Calculated properties

rev-vdW-DF2 gives additional Si adatom on Ir(111) already carrying 7.8 Si atoms/nm² (surface cell area 1.03 nm²) a shortest Si–Ir bond length between adsorbate and surface of 2.44 Å and a nearest-neighbour distance from adsorbate Si to surface Si of 2.63 Å.